Compound; Symmetry; Theory; Result
triclinic Nb2VMo8; P1; r2SCAN meta-GGA; "nearest-neighbour V–Mo distance 2.65 Å; smallest molybdenum–molybdenum separation d_min 2.68 Å; nearest-neighbour Nb–Mo distance 2.71 Å"
tetragonal CsInPo2; I4/mcm; r²SCAN with spin–orbit coupling; r2SCAN-calculated gap including spin-orbit effects 0.47 eV
Sr2LaRh9; R-3m; r2SCAN meta-GGA; "unscreened intraband plasma energy 3.40 eV; minimum unscreened ħω_p over polarizations 2.48 eV; first (lowest) plasmon energy 9.98 eV; plasmonic quality factor −ε1/ε2 at 633 nm 0.40; solar absorptance αs (opaque) 32 %; visible light transmittance of a 10 nm film 19 %"
Ta4Ir5Sb5; I-4; r2SCAN meta-GGA; CBM effective mass 0.64 m_0